Calculated properties

[MS-B86bl] Ag2 Bi1 K3 Na1 Sb1 [Pm, monoclinic], Pm configuration, 52% heteroatomic pairs (remark: doubtful: it includes the strain energy of another functional's geometry): total energy minus that of the Pm configuration in which 48% of pairs are unlike = 2.736 meV atom⁻¹